CuCo2Nb3 (P-3m1) | PET-OMat-S (machine-learned potential) | lowest zone-center optical phonon frequency (negative if imaginary) 86.18 cm⁻¹
LaCsSe2 (P-3m1) | PET-OMat-S (machine-learned potential) | lowest zone-center optical phonon frequency (negative if imaginary) 36.95 cm⁻¹ | directionally averaged lattice thermal conductivity κL at 300 K 1.466 W/m-K | phonon thermal conductivity κph in the plane normal to c at 300 K 1.756 W/m-K | lattice thermal conductivity in the c direction at 300 K 0.886 W/m-K | mean phonon thermal conductivity κph at 300 K, excluding phonon-isotope scattering 1.472 W/m-K
SnSi3 (R-3m) | DFT (r2SCAN) | lowest zone-center optical phonon frequency (negative if imaginary) 52.92 cm⁻¹
Nb2HfO7 (Pa-3) | DFT (r2SCAN) | lowest zone-center optical phonon frequency (negative if imaginary) 47.05 cm⁻¹ | average high-frequency dielectric constant 3.268 | isotropically averaged refractive index n(λ → ∞) 1.808 | Δn (ne − no) 0.000
Ag2SbAlS4 (I-4) | BEEF-vdW | lowest zone-center optical phonon frequency (negative if imaginary) 19.34 cm⁻¹
GaAl2B6 (R-3m) | PET-OMat-S (machine-learned potential) | lowest zone-center optical phonon frequency (negative if imaginary) 157.5 cm⁻¹
ZrS3 (P21/m), +2% uniaxial strain along [100], other dimensions held | r²SCAN+D3(BJ) | lowest zone-center optical phonon frequency (negative if imaginary) 81.34 cm⁻¹
BiLi2RbBr3Cl3 (P1), -0.5% biaxial strain in the (100) plane | DFT-PBEsol | lowest zone-center optical phonon frequency (negative if imaginary) 38.36 cm⁻¹ | average high-frequency dielectric constant 3.184 | isotropically averaged refractive index n(λ → ∞) 1.784